DFT results

Within r²SCAN+rVV10, a 2H-CrS2(0001) slab [P63/mmc] is found to have an ionization energy of 6.3 eV. CsNb16Si4Te16 [I4/m] was studied in r²SCAN+rVV10, where its elongation of the equilibrium morphology equals 8.35, its ECS flatness equals 1, its fractional area of the dominant set of symmetry-equivalent faces on the Wulff polyhedron equals 64 %, its ⟨γ⟩_Wulff equals 0.20 J/m², its formation energy ΔE_f for a 5 nm crystallite equals -0.684 eV atom⁻¹ and its equilibrium crystal shape (ECS) sphericity Ψ equals 0.62. Within r2SCAN meta-GGA, Ta7Si5As6Se [P-4m2] is found to have a formation enthalpy of -0.5 eV atom⁻¹. Within HSE06 hybrid DFT, PtGeTe [Pca21] is found to have a theoretical bandgap of 0.3 eV.